Compound	Symmetry	System	Method	Remark	Result
W (110), bare	-	reaction [C2H5O]* + Mo(NtBu)2(NMe2)2 → NMe2* + [C2H5O]Mo(NtBu)2(NMe2) (Mo(NtBu)2(NMe2)2 = bis(tert-butylimido)bis(dimethylamido)molybdenum) at a full inhibitor layer of ethanol (bound by EtOH → C2H5O* + ½ H2; 6.7 per nm²), 1.48 nm² periodic slab, gas held at 10 Pa	transition-state theory on optB88-vdW//r2SCAN+rVV10	not checked against measurements; the separated products may be too high; with estimated vibrations	log10(k_des/s⁻¹) of the gaseous product at 250 °C 12.6
amorphous InGaZnO4 (cooled at 270 K/ps)	-	O atom (neighbours Ga at 1.83 Å (which has 4 O), In at 2.20 Å (5 O), In at 2.26 Å (7 O), In at 2.41 Å (5 O); 3.68 Å from the defect) at an O vacancy holding one H (charge 0; as H on metal; the missing O was bonded to 1 In, 1 Ga and 2 Zn; nearest metals Zn at 1.7 Å, In at 2.1 Å, Ga at 2.3 Å, Zn at 2.4 Å and In at 3.4 Å)	HSE06 on r2SCAN geometries	a learned potential made the glass; it may ionize in a larger cell; this form is never the stable one in HSE06	s-projected atomic spin population (PAW sphere) 0.008 electrons; p-electron spin moment of the atom within its PAW sphere 0.047 electrons
clean (101)-oriented anatase-type TiO2 surface	-	Cl atom (in Cl3Hf; bonded to Hf, and to Ti of the surface; one of 2 alike) of the adsorbed product of the step HfCl4 → HfCl3* + Cl*, θ = 0.86 nm⁻²	PBEsol ΔSCF on r2SCAN+rVV10 geometries	its lab check passed, but had no case like this; the product may have lower forms	Cl 2p3/2 XPS binding energy referred to the vacuum level of the surface before adsorption and calibrated to a single measured peak 203.75 eV
perovskite superlattice with SrTiO3 and BaTiO3 layered parallel to the (001) plane	-	3 and 1 cation planes in turn, stress-free, space group Pc, pseudocubic axes a ≤ b	PBEsol	not checked against measurements; omits the quantum motion that keeps real SrTiO3 non-polar	mean polar off-centring of titanium along the a axis 0.065 Å; mean polar displacement Δ_Ti along b 0.065 Å; average polar displacement of Ti along c 0.064 Å
4H-SiC	-	point defect Fe_i, 4H polytype, charge 0, spin 1, about C3v symmetry, nucleus: Si with 4 C at 1.84 to 1.88 Å, 3.67 Å from the atom with the most spin	DD-PBE0 on HSE06 geometries	-	site spin magnetisation (Voronoi-cell integration) 0.019 electrons
(2×2)-O_hcp/Ru(0001) at θ_O = 0.25	-	surface Ru atom (bonded to 9 Ru, and to S of the adsorbate; 1.2 Å below the adsorbate-free surface's top heavy atom) beside intact adsorbed H2S, θ = 0.99 nm⁻²	PBEsol ΔSCF on r2SCAN+rVV10 geometries	-	Ru 3d5/2 XPS peak position on a Fermi-referenced binding-energy scale calibrated with one measured line 279.69 eV; Ru 3d5/2 binding energy shift relative to the substrate peak -0.31 eV
H_i near the Si3N4/Al0.25Ga0.75N interface, both polar faces of Al0.25Ga0.75N	-	Si3N4 side of interface 2 between N-polar Al0.25Ga0.75N(000-1) and amorphous Si3N4, depth 5.4 Å, coordinated by 1 N in the +1 charge state and 1 Si in the -1 state	r2SCAN	one site in one model; not converged with the cell's size; the same calculation in HSE06 missed its lab check	thermodynamic charge transition level ε(+1/-1) referenced to the Al0.25Ga0.75N valence band maximum 2.73 eV
Mo	#229	freestanding 1.1 nm thick membrane with (100) surface orientation, made, slab of 7 atomic layers, ordered H adlayer (10.1 atoms/nm²) on the top surface	PBEsol on rescaled r2SCAN geometries	not checked against measurements	adsorption energy per H atom relative to ½ H2 (negative = bound, no ZPE) -0.78 eV
pair of neutral K and Pb atoms in vacuum	-	energies in the center-of-mass system, collision at zero impact parameter, lowest state found	scalar-relativistic LDA	not checked against measurements; lacks spin-orbit coupling, which matters here	classical turning point at 1 eV 2.279 Å; classical turning point at 3 eV 2.087 Å; classical turning point at 10 eV 1.779 Å; classical turning point at 30 eV 1.482 Å; classical turning point at 100 eV 1.158 Å
amorphous In-Ga-Zn oxide (In:Ga:Zn = 5:1:6)	-	O atom (bonded to 2 In and 1 Zn; 3.26 Å from the defect) at an O vacancy (charge 0; the missing O was bonded to 1 In and 3 Zn; nearest metals In at 1.5 Å, Zn at 1.8 Å, Zn at 1.9 Å, Zn at 2.6 Å and Zn at 3.0 Å)	HSE06 on r2SCAN geometries	such values missed their lab check; a learned potential made the glass	nuclear quadrupole coupling constant C_Q of ¹⁷O 3.59 MHz
ZrO2	#137	point defect K_i	HSE06	-	closest potassium–oxygen distance, charge state +1 2.32 Å; closest potassium–oxygen distance, charge state 0 2.33 Å
amorphous SiO2 with a methylated surface, used as a model of SiOCH, having 2.8 Si-CH3 and 1.4 OH per square nanometer	-	reaction O-H* + MoO2Br2 → O-MoO2Br* + HBr, 1.45 nm² periodic slab, gas held at 10 Pa	transition-state theory on optB88-vdW//r2SCAN+rVV10	r2SCAN+rVV10 missed its lab check on sticking probabilities; one patch of a glass that a learned potential made; the slab may have a lower form	common logarithm of the net per-site reaction rate in s⁻¹ at 150 °C, competition from other reactions ignored -1.5; common logarithm of the net per-site reaction rate in s⁻¹ at 250 °C, competition from other reactions ignored -1.5; common logarithm of the net per-site reaction rate in s⁻¹ at 350 °C, competition from other reactions ignored -1.5; common logarithm of the net per-site reaction rate in s⁻¹ at 450 °C, competition from other reactions ignored -1.4
free-standing (110) slab of tetragonal (P42/nmc) HfO2 with 8 cation layers	-	indexed with a = 3.6 Å, b = 3.6 Å, c = 5.2 Å, no adsorbates	r2SCAN+rVV10	not checked against measurements; it may have no barrier to the lower form; only metastable	eff. coordination no., cation layer 1 from the surface, avg. of both faces 4.9; eff. coordination no., cation layer 2 from the surface, avg. of both faces 6.3; eff. coordination no., cation layer 3 from the surface, avg. of both faces 6.6; eff. coordination no., cation layer 4 from the surface, avg. of both faces 6.7
AlMe2(OiPr) adsorbed on bare AlN(10-10)	-	coverage 0.59 per nm², reacted: split into AlC4H10O (on Al and N) and CH3 (on Al), 1 Al-C bond opened	rev-vdW-DF2//r2SCAN+rVV10	not checked against measurements; counts from the monomer, though the vapour can be largely dimers; other products may be lower	energy of reactive adsorption from the gas phase, negative for exothermic adsorption -4.18 eV
a-Al2O3 with a surface OH coverage of 7.2 per nm²	-	reaction [C2H3O2]* + Mo(cht)(CO)3 → [C2H3O2]Mo(cht)(CO)2* + CO (Mo(cht)(CO)3 = tricarbonyl(cycloheptatriene)molybdenum) at a full inhibitor layer of acetic acid (bound by AcOH + OH* → C2H3O2* + H2O; 5.4 per nm²), less one molecule per cell,, 1.11 nm² periodic slab, gas held at 10 Pa	transition-state theory on r2SCAN+rVV10	not checked against measurements; one patch of a glass that a learned potential made; the reference layer relaxed to a lower form; the slab has a lower form; with estimated vibrations	Arrhenius desorption energy E_des of the gaseous product, T = 250 °C 0.20 eV; log10 of the prefactor of desorption of the gaseous product in s⁻¹ at 250 °C 14.4; log10(k_des/s⁻¹) of the gaseous product at 250 °C 12.4
Pca21-phase Hf0.5Zr0.5O2 doped with 6.25% Gd and 3.12% Ce (cation-site basis) and containing 1.56% compensating O vacancies (O-site basis)	-	cell relaxed to zero stress, single Zr15Hf14Gd2CeO63 SQS, lowest-energy polarization inversion path found with no imposed uniformity, 32 f.u.	HSE06 on r2SCAN+rVV10 geometries	not checked against measurements	polarization reversal barrier 32.6 meV per formula unit
amorphous In-Ga-O with In:Ga = 1:1	-	O atom (bonded to 2 In and 1 Ga; 3.60 Å from the defect) at interstitial H (charge -1; as a hydroxyl; nearest metals Ga at 2.6 Å, In at 2.6 Å, In at 2.6 Å, In at 2.7 Å and In at 3.2 Å)	HSE06 on r2SCAN geometries	such values missed their lab check; a learned potential made the glass; it may ionize in a larger cell; metals trap two of the electrons, and in HSE06 such forms are almost never as stable as charge +1	nuclear quadrupole coupling constant C_Q of ¹⁷O 6.36 MHz
O-vacancy defect near the interface of an amorphous HfO2 film on amorphous In3GaZn2O8	-	distance to interface 2 = 2.8 Å, in a-In3GaZn2O8, nearest neighbors 3 × In, 1 × Zn	HISS	one site in one model; a metastable level in HSE06; the glass itself may hold the carrier; the same calculation in HSE06 missed its lab check	(+1/0) charge transition level above the VBM of amorphous In3GaZn2O8 2.71 eV
gas-phase ion-pair formation e⁻ + W(vinyl)F5 → WF5⁻ + C2H3⁺ + e⁻	-	-	ωB97M-V//ωB97X-D3(BJ)	not checked against measurements; far from the other functionals	thermochemical threshold E_th(0 K) 8.39 eV
Mg on In's site with added H near the interface of amorphous Al2O3 on amorphous In3GaZn2O8	-	2.4 Å into the amorphous In3GaZn2O8 from interface 1	HSE06	one site in one model	total spin magnetization in charge state 0 0.00 μB
oxygen vacancy near the interface of germanium (001) with Al2O3	-	3.5 Å into the amorphous Al2O3 from interface 1, the upper (001) face of Ge against Al2O3, at a site bonded to 3 Al, Fermi level at the VBM of Ge, against O2 molecules	HISS	one site in one model; not checked against measurements	formation energy, charge state +1 5.96 eV; formation energy, charge state 0 6.87 eV
anatase TiO2 with 1 Gd for Ti and 1 F for O in 8 formula units	-	lowest arrangement found, stress-free, space group Cm, the ideal anatase cell's axes a ≤ b	LDA	not checked against measurements; the cell is polar, so this may be a frozen ferroelectric's response; includes local shifts around the defects	ionic polarisation (point-charge model, formal valences) 6.2 μC/cm2
clean Si(100)-p(2×2) with buckled dimers	-	etch step (*Si)2(*SiBr)SiBr → the surface without it + SiBr2(g) (SiBr2 leaving, with its neighbour's Br; once the site has reacted with 1 Br2), simulation cell with a 1.18 nm² cross-section parallel to the surface	HSE06-D3(BJ)//r2SCAN+rVV10	r2SCAN+rVV10 missed its lab check on barriers; a higher saddle may lie on the way; for the first to leave a perfect terrace; it's only for a move to another site; the saddle covers only part of the step; the saddle may be that of another motion	activation energy 3.62 eV; reverse barrier from the adsorbed products 0.59 eV; effective activation energy E_a,eff (largest uphill climb from any state to a later one, desorption included) 5.94 eV
one Ru atom on free-standing pristine monolayer h-BN, at 4% biaxial tension	-	at the transition state for passing through	r2SCAN+rVV10	-	deformation energy of the sheet 9.88 eV
gaseous Cr(CO)5(SMe2)	-	-	ωB97M-V//PBE0-D3(BJ)	-	ground-state spin multiplicity 1
gaseous NbO(OH)⁻	-	quartet, anion of: hydroxooxoniobium	ωB97X-D3(BJ)	a ground state's spin is unsure	q_Hirshfeld(Nb) -0.05 e; charge from Hirshfeld population analysis on the lone O bound to the central Nb -0.58 e; total Hirshfeld charge on the hydroxido ligand -0.37 e; Hirshfeld ρ_s(Nb) 2.95; Hirshfeld spin population on the terminal O atom bonded to the central Nb 0.00; integrated spin density on the OH ligand (Hirshfeld partitioning) 0.05
gas-phase reaction HfCl4 + cyclo[NHSiH2NHSiH2] → Hf(cyclo[NSiH2NHSiH2])Cl3 + HCl	-	second reactant: a molecular model of a silazane ring of two Si; surface modeled: silicon nitride	PBE0-D3(BJ)//ωB97X-D3(BJ)	not checked against measurements; the saddle lies below the separated products; a structure keeps a stray imaginary mode	activation enthalpy ΔH‡ at 298 K for the singlet pathway from isolated reactants 36.1 kJ mol⁻¹
Al2SiO5 with an amorphous structure	-	reaction Si-O + H2O → Si-OH + H-O of one molecule with one Si-O bond, scission of a representative 1.61 Å bond, with 4 O around the attacked silicon and 2 Si subtending 144° at the leaving oxygen	r2SCAN+rVV10	not checked against measurements; a learned potential made the glass; other bonds change too; the search is unsure in glasses with a metal	encounter complex energy relative to the infinitely separated molecule and glass -1.44 eV
gas-phase dissociative ionization e⁻ + Pt(MeCp)Me3 → PtMe3 + MeCp⁺ + 2 e⁻	-	-	B2GP-PLYP-D3(BJ)//ωB97X-D3(BJ)	not checked against measurements; a ground state's spin is unsure	thermochemical threshold E_th(0 K) 11.39 eV
gas-phase reaction SiH2(NMe3) → SiH2 + NMe3	-	-	a collision-limit estimate on r2SCAN-D4//PBE0-D3(BJ)	not checked against measurements	maximum possible log10 k∞ at 200 °C, k∞ in s⁻¹ 1.6; maximum possible log10 k∞ at 300 °C, k∞ in s⁻¹ 4.4; maximum possible log10 k∞ at 400 °C, k∞ in s⁻¹ 6.3
V_O defect in amorphous In-Ga oxide, In/Ga = 1/5	-	structure 2, 180 atoms per cell	DD-PBE0 + transition-state theory with r2SCAN prefactors	a learned potential made the glass; not checked against measurements	log₁₀ D_q (cm² s⁻¹), q = +2, at 100 °C -22.1; log₁₀ D_q (cm² s⁻¹), q = +2, at 200 °C -17.9; log₁₀ D_q (cm² s⁻¹), q = +2, at 300 °C -15.2; log₁₀ D_q (cm² s⁻¹), q = +2, at 400 °C -13.3
interstitial H in the Cu(111) subsurface	-	most stable subsurface site at depths of 2.15 to 4.3 Å, 2.0 H per nm²	rev-vdW-DF2	-	maximum host-atom displacement 0.06 Å; host-lattice distortion energy E_dist 0.07 eV